Within r²SCAN+rVV10, the (001) surface of NbS2F2 [P-1] (ending in S over SF2) is found to have an E_cleav of 17.5 meV Å⁻² and a half the trace of the surface stress tensor (tensile positive) of 0.1 N/m.
The (10-1) face of In3 Sc2 Se6 Y1 [C2/m, No. 12] (2 Se termination above Se) was studied in r²SCAN+rVV10, where its half the trace of the surface stress tensor (tensile positive) equals 0.4 N/m.